Computed values

An interstitial ruthenium atom in diamond cubic silicon (charge +1, spin 1/2, about D2d symmetry, nucleus: Si with 4 Si at 2.35 to 2.36 Å, 4.53 Å from the atom with the most spin, mean of 4 alike) was studied in DD-PBE0 on HSE06 geometries, where its integrated spin magnetization in the atom's Voronoi volume equals 0.018 electrons.